Simulation summary

Compound, System, Method, Remark, Intensity-weighted harmonic frequency ΣI_iω_i/ΣI_i [cm-1]
β-Si3N4(0001) with 6.0 NH2 and 6.0 NH per nm², "band of the C-H stretch of CH bonded to two C and Ru (the higher in wavenumber of 2 such; 2 modes per cell) at the reacting site after the step Ru(chd)(CO)3 → Ru(chd)(CO)2* + CO (chd = 1,3-cyclohexadiene), 1.5 nm² cell", rev-vdW-DF2, such values missed their lab check in r2SCAN+rVV10; the product may have lower forms, 3087